DFT results

Q: What does r2SCAN+rVV10 give for cobalt at the hafnium position (CoHf) in CdI2-type hafnium disulphide (remark: this charge state isn't settled)?
A: The nearest-neighbour Co–S distance, charge state -2 is 2.50 Å and the off-centre displacement of the Co atom at charge -2 is 0.00 Å.